Computed values

PBEsol gives InScN2 in I41/amd (remark: without LO-TO splitting) a highest Γ-point phonon frequency of 506 cm⁻¹.